Calculated properties

compound  space group  system  functional  result
Rh2Pt (100) surface  I4/mmm, #139  6.8 Å thick layer  HSE06  work function 4.77 eV
Hf3Co2Cu2Au  Ama2, #40  -  HSE06  computed band gap 0.00 eV
MgCu2SnSe4  Pmn21  -  PET-OMat-S (machine-learned potential)  bulk modulus 53 GPa
PbCdSeTe  P1, #1  neutral tellurium-on-cadmium antisite defect (site 2 of 3), supercell of 36 atoms  HSE06  computed widest gap near the Fermi level 0.758 eV; computed gap between filled and empty levels 0.758 eV